{"compound": "CdGeI4", "system": "sheet", "method": "DFT-PBEsol", "ionisation energy [eV]": 5.84}